Relaxed structures from a DFT study of a Si dangling bond (backed by two Si and one Ge) near the interface of SiO2 on Si0.5Ge0.5(001) strained to Si

They can include metastable forms and reference structures, such as a clean host or a free molecule. Learned potentials proposed many of the starting structures, and made any amorphous part.

A reaction's end (ClGe44H6O69Si89, net moment 1 μB), relaxed in r2SCAN:
209
Lattice="10.8886 0 0 0 10.8886 0 0.5626 0.159 30.5215" pbc="T T T"
O 2.894 8.148 0.12
O 8.397 2.64 0.242
Si 4.423 4.174 0.609
Si 1.716 7.078 0.57
Si 3.991 9.283 0.608
Si 7.98 7.323 0.667
Si 1.408 1.282 0.752
Si 7.275 1.542 0.752
Si 9.448 3.755 0.852
Si 9.295 9.268 0.876
Si 2.812 5.393 1.867
Ge 5.736 2.824 2.044
Ge 5.67 8.156 1.954
Ge 0.233 8.251 2.006
Si 2.869 10.855 2.032
Si 8.299 5.423 2.079
Ge 0.095 2.594 2.21
Si 8.258 10.88 2.184
Ge 4.204 6.768 3.326
Ge 4.252 1.394 3.368
Si 1.544 4.068 3.389
Ge 9.733 6.803 3.417
Si 7.001 4.138 3.545
Si 6.887 9.52 3.489
Si 1.553 9.553 3.481
Ge 9.605 1.289 3.626
Si 2.9 2.759 4.801
Si 2.899 8.167 4.803
Si 8.326 8.185 4.811
Si 8.316 2.766 4.933
Ge 0.187 5.388 4.852
Ge 5.536 5.437 4.871
Ge 0.156 10.804 4.949
Ge 5.548 10.887 4.884
Ge 1.56 1.379 6.24
Ge 1.57 6.802 6.242
Ge 6.985 6.82 6.238
Ge 6.964 1.371 6.291
Si 4.191 4.074 6.268
Si 9.68 4.082 6.288
Si 4.179 9.511 6.252
Si 9.626 9.476 6.295
Si 8.309 5.413 7.648
Ge 0.174 2.741 7.686
Ge 5.584 2.763 7.686
Si 2.87 5.413 7.674
Ge 0.155 8.159 7.67
Ge 5.598 8.21 7.662
Si 2.848 10.853 7.651
Si 8.303 10.852 7.676
Ge 4.182 1.354 9.046
Ge 9.647 1.347 9.085
Si 1.553 4.075 9.085
Si 6.991 4.09 9.078
Ge 4.214 6.805 9.078
Ge 9.653 6.767 9.063
Si 1.519 9.523 9.067
Si 6.962 9.542 9.085
Si 8.307 8.166 10.428
Si 2.892 2.74 10.477
Si 8.313 2.751 10.49
Ge 5.611 5.414 10.492
Ge 11.036 5.377 10.478
Si 2.864 8.204 10.471
Ge 11.034 10.839 10.498
Ge 5.558 10.887 10.471
Si 9.605 9.48 11.841
Ge 1.566 1.352 11.88
Ge 6.919 1.401 11.891
Si 4.229 4.069 11.89
Si 9.667 4.061 11.906
Ge 1.547 6.775 11.862
Ge 7.011 6.809 11.893
Si 4.175 9.567 11.878
Ge 10.965 8.109 13.226
Ge 5.59 8.24 13.221
Si 8.222 10.803 13.19
Ge 11.072 2.722 13.287
Si 2.914 5.41 13.273
Si 8.346 5.41 13.309
Si 2.871 10.883 13.344
Ge 5.57 2.792 13.392
Ge 9.602 1.243 14.519
Ge 4.272 6.845 14.642
Si 1.462 9.435 14.569
Si 1.596 4.073 14.672
Si 6.92 9.537 14.688
Ge 4.181 1.392 14.838
Si 7.026 4.144 14.764
Ge 9.648 6.774 14.779
Si 10.94 10.717 15.869
Si 8.38 2.654 15.987
Si 2.805 8.162 15.982
Ge 11.132 5.379 16.114
Ge 5.821 5.708 16.136
Si 8.276 8.236 16.094
Si 3.033 2.992 16.231
Ge 5.622 10.883 16.194
O 1.096 0.899 16.543
Si 10.088 3.597 17.268
Si 7.321 1.159 17.439
Si 4.24 4.597 17.373
Si 1.835 6.575 17.411
Si 3.977 9.599 17.369
Si 9.45 9.752 17.386
Si 0.819 1.988 17.713
O 2.312 2.641 17.721
Ge 6.951 7.182 17.781
O 3.074 5.628 17.924
O 8.418 10.922 17.929
H 3.061 10.55 18.059
H 9.663 3.978 18.627
O 6.816 2 18.742
O 5.021 3.964 18.652
O 1.123 7.205 18.732
O 10.005 8.954 18.71
Si 5.338 8.546 18.895
O 0.351 1.148 19.015
Si 6.33 3.396 19.403
O 7.551 4.472 19.433
O 9.605 6.4 19.462
Si 10.644 7.657 19.458
Si 8.021 6.025 19.654
O 5.935 9.839 19.736
O 4.752 7.513 20.035
Si 10.943 1.199 20.601
O 9.349 1.138 20.941
O 5.86 3.095 20.902
O 11.038 8.116 20.956
O 0.685 2.578 21.125
O 7.75 6.35 21.235
Si 5.653 10.387 21.241
O 0.727 10.753 21.242
O 4.668 0.773 21.32
O 3.267 2.943 21.522
Si 4.56 7.646 21.644
Si 4.729 2.331 21.761
O 1.589 4.947 21.843
O 7.062 10.861 21.843
Si 10.955 9.426 21.903
Si 1.78 3.33 22.036
O 3.034 7.251 21.994
Si 8.614 0.255 22.099
O 4.946 9.171 22.06
O 9.383 9.721 22.181
O 5.509 6.631 22.458
Si 7.02 6.109 22.669
Si 2.317 6.039 22.791
O 7.026 4.546 23.115
O 5.227 2.533 23.291
O 0.827 9.14 23.289
O 8.75 1.045 23.493
O 1.48 2.826 23.54
O 3.444 5.183 23.58
O 1.315 6.639 23.899
O 7.682 6.978 23.862
Si 6.232 3.521 24.101
H 1.942 3.215 24.289
Si 0.666 8.015 24.438
O 10.01 7.73 24.713
Si 8.115 1.235 24.96
O 7.235 2.596 24.963
O 5.37 4.421 25.136
Si 3.924 5.131 25.114
Si 8.572 7.234 25.19
O 7.203 10.818 25.32
O 4.008 6.63 25.698
O 2.799 4.213 25.841
O 1.358 8.529 25.783
O 9.355 1.419 25.982
O 8.701 5.836 26.012
O 7.967 8.409 26.133
O 5.447 8.847 26.142
Si 6.881 9.595 26.345
H 2.779 10.573 26.269
O 0.799 2.689 26.603
Si 4.545 7.67 26.822
Si 2.139 9.408 26.89
Si 10.197 2.235 27.089
Si 2.056 3.565 27.12
O 9.396 3.605 27.426
Si 8.98 5.175 27.465
O 3.28 8.414 27.512
O 6.904 10.274 27.819
O 3.106 2.611 27.893
O 5.27 4.15 27.887
O 5.392 6.777 27.874
O 1.081 9.924 28.003
O 1.623 4.759 28.105
O 5.382 1.463 28.244
O 10.206 6.011 28.151
O 10.403 1.211 28.333
O 7.607 5.259 28.308
Si 4.579 2.828 28.522
Si 6.025 5.444 28.541
Si 6.173 0.248 28.971
Si 11.134 10.833 29.044
Si 0.582 5.542 29.06
Cl 7.505 7.992 29.461
O 1.441 6.724 29.768
O 10.059 9.908 29.827
O 5.122 10.219 29.805
O 7.258 0.914 29.967
O 4.515 3.127 30.114
O 5.737 5.425 30.149
O 1.243 0.465 30.194
O 10.91 4.495 30.153
H 2.575 2.522 30.505
H 9.737 6.882 30.472

A reaction's end (ClGe44H6O69Si89, net moment 1 μB), relaxed in r2SCAN:
209
Lattice="10.8886 0 0 0 10.8886 0 0.5626 0.159 30.5215" pbc="T T T"
O 2.885 8.146 0.132
O 8.402 2.653 0.238
Si 4.425 4.146 0.618
Si 1.71 7.067 0.575
Si 3.955 9.313 0.617
Si 7.292 1.538 0.743
Si 1.365 1.303 0.764
Si 9.476 3.755 0.838
Si 7.576 7.462 0.89
Si 9.248 9.183 0.863
Si 2.818 5.386 1.865
Ge 5.752 2.811 2.045
Si 8.344 5.489 1.973
Ge 0.215 8.228 2.008
Ge 5.622 8.251 2.004
Si 2.847 10.885 2.012
Ge 0.089 2.622 2.235
Si 8.28 10.865 2.168
Ge 4.206 6.761 3.328
Ge 4.245 1.405 3.367
Si 1.541 4.092 3.405
Ge 9.726 6.803 3.432
Si 7.046 4.172 3.474
Si 1.539 9.569 3.46
Si 6.883 9.585 3.529
Ge 9.609 1.284 3.625
Si 2.901 2.776 4.796
Ge 5.573 5.437 4.839
Si 2.901 8.182 4.775
Si 8.319 8.205 4.809
Ge 5.541 0.041 4.909
Si 8.322 2.793 4.899
Ge 0.181 5.408 4.866
Ge 0.161 10.811 4.949
Ge 1.564 1.392 6.236
Si 4.208 4.091 6.249
Ge 1.577 6.83 6.234
Ge 6.987 6.832 6.234
Si 4.173 9.522 6.246
Ge 6.97 1.418 6.287
Si 9.679 4.086 6.285
Si 9.626 9.49 6.292
Si 8.311 5.423 7.641
Si 2.848 10.863 7.646
Ge 0.176 2.751 7.681
Ge 5.587 2.789 7.688
Si 2.881 5.431 7.653
Ge 0.159 8.177 7.666
Ge 5.595 8.222 7.652
Si 8.303 10.876 7.661
Ge 4.186 1.366 9.037
Ge 9.648 1.359 9.082
Si 1.561 4.091 9.069
Si 6.994 4.11 9.08
Ge 4.216 6.818 9.072
Ge 9.658 6.777 9.054
Si 1.519 9.539 9.066
Si 6.963 9.558 9.071
Si 8.31 8.18 10.414
Si 2.895 2.753 10.465
Si 8.315 2.764 10.486
Ge 5.611 5.43 10.491
Ge 11.043 5.388 10.469
Si 2.865 8.217 10.465
Ge 5.561 10.899 10.463
Ge 11.033 10.852 10.496
Si 9.604 9.49 11.835
Ge 1.569 1.367 11.872
Ge 6.923 1.412 11.886
Si 4.231 4.079 11.884
Si 9.673 4.073 11.899
Ge 1.55 6.787 11.857
Ge 7.016 6.825 11.886
Si 4.179 9.579 11.871
Ge 10.966 8.12 13.221
Ge 5.593 8.253 13.216
Si 8.223 10.812 13.187
Ge 11.075 2.733 13.282
Si 2.916 5.419 13.268
Si 8.35 5.422 13.3
Si 2.873 10.894 13.336
Ge 5.571 2.8 13.387
Ge 9.607 1.252 14.515
Ge 4.276 6.854 14.635
Si 1.465 9.445 14.563
Si 1.599 4.082 14.667
Si 6.921 9.546 14.686
Ge 4.183 1.398 14.835
Si 7.03 4.151 14.756
Ge 9.65 6.783 14.774
Si 10.943 10.724 15.867
Si 8.381 2.661 15.982
Si 2.807 8.169 15.974
Ge 11.133 5.386 16.108
Ge 5.824 5.713 16.129
Si 8.276 8.242 16.091
Si 3.033 2.998 16.226
Ge 5.621 10.887 16.194
O 1.097 0.9 16.551
Si 10.09 3.604 17.263
Si 7.322 1.163 17.433
Si 4.243 4.603 17.367
Si 1.839 6.581 17.403
Si 3.979 9.598 17.37
Si 9.452 9.756 17.383
Si 0.821 1.996 17.714
O 2.313 2.651 17.717
Ge 6.953 7.184 17.78
O 3.078 5.636 17.918
O 8.421 10.928 17.926
H 3.063 10.548 18.062
O 5.023 3.971 18.648
H 9.668 3.985 18.623
O 6.816 2.002 18.738
O 1.126 7.211 18.724
O 10.008 8.96 18.709
Si 5.339 8.542 18.898
O 0.353 1.167 19.023
Si 6.331 3.399 19.398
O 7.556 4.472 19.428
O 9.611 6.406 19.462
Si 10.65 7.663 19.453
Si 8.027 6.025 19.649
O 5.934 9.839 19.736
O 4.764 7.51 20.047
Si 10.944 1.212 20.608
O 5.86 3.096 20.898
O 11.055 8.122 20.95
O 9.35 1.149 20.952
O 0.683 2.591 21.138
O 7.756 6.34 21.232
Si 5.651 10.391 21.239
O 0.726 10.763 21.245
O 4.662 0.775 21.315
O 3.269 2.957 21.518
Si 4.575 7.646 21.656
Si 4.727 2.334 21.755
O 7.06 10.871 21.838
O 1.586 4.955 21.88
Si 10.957 9.43 21.898
Si 1.784 3.336 22.048
O 3.05 7.248 22.012
Si 8.614 0.249 22.095
O 4.952 9.175 22.065
O 9.379 9.713 22.158
O 5.529 6.639 22.477
Si 7.036 6.094 22.67
Si 2.326 6.047 22.819
O 7.03 4.529 23.109
O 5.224 2.528 23.288
O 0.82 9.151 23.291
O 8.753 1.009 23.506
O 1.499 2.81 23.547
O 3.453 5.185 23.601
O 1.336 6.665 23.93
O 7.726 6.939 23.863
Si 6.238 3.505 24.097
H 1.983 3.178 24.293
Si 0.677 8.044 24.457
O 10.024 7.752 24.747
Si 8.107 1.205 24.966
O 7.237 2.572 24.958
O 5.389 4.408 25.141
Si 3.933 5.096 25.133
Si 8.592 7.215 25.201
O 7.183 10.796 25.331
O 2.821 4.133 25.826
O 3.993 6.582 25.754
O 1.372 8.587 25.792
O 9.343 1.379 25.994
O 8.752 5.826 26.035
O 7.924 8.37 26.126
O 5.418 8.829 26.155
H 2.832 10.581 26.335
Si 6.858 9.57 26.351
O 0.798 2.636 26.61
Si 4.537 7.645 26.851
Si 2.162 9.42 26.93
Si 10.194 2.188 27.098
Si 2.05 3.527 27.11
O 9.413 3.569 27.427
Si 8.973 5.129 27.48
O 3.272 8.386 27.544
H 9.984 8.484 27.553
O 6.901 10.236 27.834
O 3.072 2.576 27.926
O 5.191 4.144 27.894
O 5.407 6.775 27.906
O 1.614 4.774 28.034
O 1.136 9.941 28.07
O 5.376 1.449 28.247
O 10.383 1.167 28.347
O 7.562 5.156 28.255
O 10.155 5.958 28.253
Si 4.55 2.801 28.539
Si 6 5.408 28.538
Si 6.177 0.236 28.971
Si 0.599 5.498 29.058
Si 11.104 10.799 29.085
Cl 7.743 7.804 29.394
O 1.416 6.701 29.783
O 10.024 9.829 29.814
O 5.137 10.2 29.808
O 7.27 0.911 29.955
O 4.502 3.095 30.132
O 11.003 4.411 30.145
O 5.745 5.391 30.152
O 1.123 0.442 30.3
H 2.501 2.495 30.43

A reaction's end (ClGe44H6O69Si89, net moment 1 μB), relaxed in r2SCAN:
209
Lattice="10.8886 0 0 0 10.8886 0 0.5626 0.159 30.5215" pbc="T T T"
O 2.869 8.136 0.108
O 8.394 2.636 0.225
Si 1.696 7.068 0.586
Si 3.951 9.297 0.588
Si 7.272 1.531 0.725
Si 4.399 4.186 0.663
Si 1.364 1.266 0.759
Si 9.471 3.729 0.845
Si 9.224 9.139 0.887
Si 7.641 7.374 1.074
Si 2.794 5.396 1.899
Ge 5.749 2.813 2.041
Ge 0.207 8.213 2.026
Ge 5.618 8.212 1.953
Si 2.855 10.86 2.003
Si 8.383 5.432 2.072
Ge 0.092 2.589 2.224
Si 8.252 10.845 2.15
Ge 4.213 6.755 3.333
Ge 4.255 1.385 3.362
Si 1.542 4.056 3.416
Si 7.05 4.126 3.517
Ge 9.767 6.767 3.474
Si 1.549 9.549 3.463
Si 6.879 9.533 3.498
Ge 9.602 1.25 3.61
Si 2.912 2.747 4.796
Ge 5.577 5.422 4.848
Si 2.912 8.17 4.784
Si 8.326 8.175 4.795
Si 8.335 2.748 4.917
Ge 0.225 5.374 4.901
Ge 0.163 10.79 4.943
Ge 5.558 10.9 4.892
Ge 1.566 1.372 6.235
Ge 6.997 6.816 6.236
Si 4.185 9.514 6.247
Ge 6.978 1.379 6.295
Si 4.213 4.07 6.251
Si 9.692 4.061 6.293
Ge 1.608 6.807 6.254
Si 9.629 9.463 6.286
Si 8.32 5.404 7.641
Si 2.855 10.847 7.645
Ge 0.185 2.73 7.689
Ge 5.598 2.767 7.685
Si 2.904 5.411 7.671
Ge 0.169 8.157 7.662
Ge 5.605 8.207 7.651
Si 8.316 10.848 7.668
Ge 4.193 1.351 9.036
Ge 9.659 1.336 9.085
Si 1.571 4.072 9.075
Si 7.004 4.091 9.078
Ge 4.236 6.801 9.081
Ge 9.668 6.759 9.053
Si 1.528 9.52 9.064
Si 6.974 9.536 9.075
Si 8.322 8.161 10.418
Si 2.907 2.738 10.47
Si 8.327 2.747 10.484
Ge 5.63 5.413 10.496
Ge 11.053 5.373 10.469
Si 2.876 8.201 10.463
Ge 11.046 10.833 10.499
Ge 5.571 10.884 10.46
Si 9.616 9.474 11.837
Ge 1.58 1.352 11.874
Ge 6.932 1.399 11.884
Si 4.243 4.067 11.885
Si 9.682 4.059 11.898
Ge 1.559 6.773 11.855
Ge 7.03 6.809 11.892
Si 4.189 9.566 11.869
Ge 10.978 8.106 13.222
Ge 5.603 8.241 13.213
Si 8.235 10.802 13.184
Ge 11.085 2.722 13.281
Si 2.926 5.408 13.266
Si 8.363 5.408 13.304
Si 2.885 10.881 13.336
Ge 5.584 2.789 13.386
Ge 9.615 1.244 14.514
Ge 4.282 6.847 14.634
Si 1.476 9.434 14.563
Si 1.607 4.074 14.666
Si 6.93 9.538 14.681
Ge 4.194 1.39 14.832
Si 7.04 4.143 14.758
Ge 9.663 6.771 14.776
Si 10.954 10.717 15.861
Si 8.392 2.654 15.983
Si 2.817 8.162 15.979
Ge 11.146 5.379 16.112
Ge 5.831 5.708 16.125
Si 8.287 8.237 16.084
Si 3.046 2.992 16.22
Ge 5.633 10.881 16.191
O 1.111 0.89 16.546
Si 10.104 3.594 17.263
Si 7.333 1.156 17.433
Si 4.252 4.598 17.363
Si 1.849 6.575 17.41
Si 3.989 9.598 17.368
Si 9.462 9.751 17.375
Si 0.837 1.988 17.707
O 2.329 2.642 17.713
Ge 6.958 7.186 17.768
O 3.089 5.628 17.923
O 8.432 10.921 17.925
H 3.074 10.55 18.059
O 5.034 3.959 18.641
H 9.689 3.972 18.626
O 6.828 1.993 18.742
O 1.139 7.203 18.735
O 10.021 8.954 18.7
Si 5.353 8.551 18.895
O 0.375 1.16 19.019
Si 6.346 3.397 19.388
O 7.57 4.47 19.408
Si 10.657 7.66 19.45
O 9.618 6.402 19.457
Si 8.031 6.026 19.625
O 5.952 9.849 19.733
O 4.776 7.526 20.051
Si 10.954 1.22 20.6
O 9.357 1.167 20.934
O 5.88 3.111 20.894
O 11.044 8.127 20.95
O 0.694 2.601 21.125
O 7.738 6.348 21.203
Si 5.655 10.418 21.226
O 4.662 0.799 21.29
O 0.722 10.77 21.252
O 3.28 2.985 21.497
Si 4.734 2.355 21.738
Si 4.579 7.679 21.656
O 7.057 10.914 21.834
O 1.601 4.969 21.879
Si 10.94 9.438 21.893
Si 1.795 3.348 22.034
O 3.056 7.27 22.012
Si 8.615 0.279 22.081
O 4.946 9.212 22.058
O 9.363 9.732 22.147
O 5.539 6.695 22.496
Si 7.04 6.125 22.65
Si 2.335 6.066 22.816
O 7.001 4.567 23.102
O 5.216 2.548 23.277
O 0.783 9.156 23.295
O 8.775 1.05 23.487
O 1.518 2.814 23.532
O 3.463 5.224 23.619
O 7.784 6.957 23.82
O 1.336 6.675 23.922
Si 6.22 3.536 24.084
H 1.994 3.187 24.281
Si 0.686 8.05 24.463
O 10.058 7.73 24.836
Si 8.087 1.247 24.928
O 7.248 2.628 24.93
O 5.366 4.403 25.155
Si 3.911 5.091 25.155
Si 8.579 7.258 25.193
O 7.101 10.863 25.216
O 2.78 4.126 25.815
O 3.983 6.548 25.844
O 1.434 8.608 25.763
O 9.281 1.385 26.012
O 7.904 8.492 25.999
O 8.642 5.895 26.085
O 5.388 8.83 26.125
Si 6.8 9.65 26.253
H 2.82 10.629 26.406
O 0.729 2.663 26.625
Si 4.517 7.673 26.871
Si 2.146 9.443 26.945
Si 10.128 2.203 27.118
Si 1.987 3.555 27.107
O 9.339 3.594 27.43
Si 8.922 5.165 27.508
O 3.265 8.418 27.572
O 6.8 10.377 27.706
O 3.004 2.624 27.949
O 5.124 4.202 27.905
O 1.567 4.821 28.007
O 5.447 6.86 27.964
O 1.046 9.912 28.034
O 5.294 1.509 28.287
O 7.531 5.212 28.333
O 10.124 5.983 28.255
O 10.333 1.165 28.356
Si 4.474 2.859 28.569
Si 5.959 5.42 28.578
H 6.802 7.781 28.587
Si 6.127 0.281 28.941
Cl 8.008 8.144 28.911
Si 0.564 5.514 29.066
Si 11.067 10.79 29.084
O 1.394 6.701 29.795
O 10.022 9.8 29.836
O 5.142 10.167 29.761
O 7.24 0.923 29.922
O 10.968 4.41 30.133
O 4.446 3.17 30.152
O 5.698 5.444 30.18
O 1.129 0.427 30.265
H 2.509 2.459 30.436

A reaction's end (ClGe44H6O69Si89, net moment 1 μB), relaxed in r2SCAN:
209
Lattice="10.8886 0 0 0 10.8886 0 0.5626 0.159 30.5215" pbc="T T T"
O 8.349 2.561 0.217
Si 3.711 9.421 0.259
Si 1.609 7.087 0.534
Si 4.422 4.177 0.592
Si 7.203 1.486 0.738
H 4.956 8.708 0.662
Si 1.396 1.282 0.76
Si 9.445 3.66 0.794
Si 7.679 7.41 0.908
Si 9.267 9.183 0.874
Si 2.802 5.418 1.813
Ge 5.729 2.823 2.039
Si 8.379 5.424 1.961
Ge 0.202 8.221 2.049
Si 2.862 10.832 1.985
Ge 0.096 2.592 2.206
Si 8.258 10.845 2.166
Ge 5.941 8.019 2.349
Ge 4.253 1.375 3.344
Si 1.548 4.087 3.372
Ge 4.184 6.715 3.352
Ge 9.722 6.775 3.449
Si 7.051 4.153 3.473
Si 1.564 9.546 3.465
Ge 9.613 1.264 3.61
Si 7.003 9.597 3.67
Si 2.909 2.755 4.771
Si 2.918 8.173 4.793
Ge 5.552 0.047 4.928
Si 8.333 2.773 4.895
Ge 0.204 5.389 4.864
Ge 5.579 5.402 4.858
Si 8.396 8.183 4.896
Ge 0.175 10.796 4.942
Ge 1.574 1.383 6.229
Ge 1.602 6.803 6.243
Ge 6.994 6.813 6.247
Ge 6.996 1.406 6.305
Si 4.223 4.045 6.259
Si 9.692 4.07 6.282
Si 4.195 9.512 6.258
Si 9.701 9.469 6.351
Si 8.326 5.406 7.646
Si 2.862 10.855 7.647
Ge 0.189 2.738 7.681
Ge 5.61 2.767 7.709
Si 2.905 5.402 7.658
Ge 0.222 8.154 7.707
Ge 5.612 8.209 7.665
Si 8.333 10.858 7.674
Ge 4.204 1.345 9.047
Ge 9.668 1.347 9.092
Si 1.576 4.073 9.074
Si 7.014 4.097 9.093
Ge 4.232 6.8 9.079
Ge 9.678 6.76 9.059
Si 1.563 9.529 9.093
Si 6.985 9.543 9.079
Si 8.33 8.164 10.42
Si 2.912 2.738 10.47
Si 8.335 2.751 10.497
Ge 5.631 5.419 10.499
Ge 11.06 5.371 10.476
Si 2.897 8.202 10.486
Ge 11.055 10.839 10.504
Ge 5.579 10.88 10.472
Si 9.622 9.478 11.839
Ge 1.588 1.355 11.881
Ge 6.938 1.399 11.892
Si 4.246 4.068 11.887
Si 9.691 4.06 11.91
Ge 1.564 6.774 11.864
Ge 7.034 6.814 11.894
Si 4.206 9.563 11.89
Ge 10.98 8.108 13.226
Ge 5.617 8.239 13.23
Si 8.239 10.799 13.19
Ge 11.093 2.72 13.29
Si 2.931 5.407 13.273
Si 8.367 5.411 13.308
Si 2.891 10.882 13.344
Ge 5.586 2.791 13.39
Ge 9.62 1.242 14.517
Ge 4.289 6.843 14.642
Si 1.478 9.435 14.567
Si 1.614 4.072 14.674
Si 6.94 9.537 14.695
Ge 4.197 1.393 14.839
Si 7.043 4.143 14.761
Ge 9.663 6.775 14.782
Si 10.955 10.715 15.869
Si 8.396 2.653 15.982
Si 2.818 8.159 15.978
Ge 11.148 5.378 16.112
Ge 5.836 5.704 16.136
Si 8.289 8.233 16.102
Si 3.047 2.989 16.233
Ge 5.638 10.884 16.193
O 1.108 0.897 16.546
Si 10.101 3.599 17.266
Si 7.337 1.159 17.436
Si 4.253 4.596 17.373
Si 1.849 6.574 17.411
Si 3.988 9.602 17.36
Si 9.465 9.751 17.387
Si 0.83 1.989 17.713
O 2.324 2.64 17.723
Ge 6.956 7.18 17.786
O 3.088 5.629 17.924
O 8.433 10.923 17.93
H 3.072 10.553 18.05
H 9.671 3.981 18.623
O 6.832 2.002 18.738
O 5.034 3.966 18.655
O 1.132 7.199 18.732
O 10.02 8.955 18.712
Si 5.336 8.546 18.889
O 0.357 1.153 19.015
Si 6.342 3.394 19.403
O 7.563 4.471 19.444
O 9.611 6.402 19.47
Si 10.655 7.655 19.457
Si 8.027 6.027 19.66
O 5.936 9.836 19.734
O 4.728 7.522 20.028
Si 10.938 1.209 20.599
O 9.342 1.151 20.934
O 5.867 3.083 20.899
O 11.052 8.117 20.954
O 0.679 2.588 21.122
O 7.75 6.354 21.241
Si 5.641 10.391 21.234
O 0.716 10.762 21.246
O 4.647 0.772 21.304
O 3.266 2.962 21.498
Si 4.543 7.652 21.637
Si 4.72 2.33 21.745
O 7.045 10.883 21.836
O 1.58 4.955 21.856
Si 10.94 9.43 21.893
Si 1.781 3.337 22.03
O 3.018 7.263 22.002
Si 8.603 0.256 22.08
O 4.939 9.174 22.056
O 9.36 9.715 22.138
O 5.491 6.627 22.439
Si 7.001 6.109 22.664
Si 2.302 6.052 22.803
O 7.006 4.546 23.11
O 5.208 2.527 23.279
O 0.785 9.153 23.295
O 8.753 1.022 23.487
O 1.5 2.813 23.53
O 3.432 5.205 23.596
O 1.291 6.655 23.903
O 7.64 6.98 23.87
Si 6.216 3.512 24.087
H 1.973 3.197 24.276
Si 0.624 8.025 24.437
O 9.968 7.733 24.712
Si 8.098 1.219 24.943
O 7.229 2.585 24.938
O 5.354 4.397 25.135
Si 3.906 5.104 25.13
Si 8.533 7.233 25.195
O 7.175 10.809 25.299
O 2.775 4.151 25.808
O 3.982 6.586 25.758
O 1.298 8.545 25.79
O 9.325 1.386 25.982
O 8.676 5.833 26.01
O 7.917 8.401 26.148
O 5.396 8.853 26.07
H 2.71 10.606 26.237
Si 6.827 9.593 26.321
O 0.755 2.656 26.623
Si 4.509 7.7 26.809
Si 2.09 9.439 26.875
Si 10.149 2.205 27.098
Si 2.01 3.554 27.1
O 9.34 3.578 27.407
Si 8.898 5.139 27.457
O 3.243 8.452 27.48
O 6.8 10.273 27.801
O 3.053 2.623 27.918
O 5.059 4.327 27.862
O 5.391 6.91 27.916
O 1.559 4.809 28.006
O 1.056 9.946 28.012
O 5.49 1.669 28.081
O 7.492 5.195 28.239
O 10.075 5.97 28.228
O 10.33 1.184 28.35
Si 4.544 2.917 28.47
Si 5.946 5.522 28.535
Si 6.043 0.35 28.854
Si 11.391 5.467 29.033
Si 11.089 10.822 29.065
Cl 7.648 7.873 29.469
O 4.74 10.481 29.488
O 1.261 6.66 29.817
O 10.042 9.85 29.834
O 7.078 0.841 30.004
O 4.55 3.131 30.076
O 10.91 4.313 30.051
O 1.178 0.481 30.218
O 5.714 5.463 30.151
O 3.185 8.396 30.444
H 2.602 2.491 30.499
